{"formula": "Mn₃Si₆O₁₆", "sg": "P1", "xc": "r2SCAN+U+rVV10", "average volume per atom [A^3/atom]": 12.4}
{"formula": "PdB₃", "sg": "P1", "xc": "r2SCAN", "average volume per atom [A^3/atom]": 9.3}
{"formula": "Fe₄CoSiB₂", "sg": "I4/mcm", "xc": "r2SCAN", "average volume per atom [A^3/atom]": 9.7}
{"formula": "Y₂VTe₅", "sg": "Pbam", "xc": "r2SCAN+rVV10", "average volume per atom [A^3/atom]": 27.8}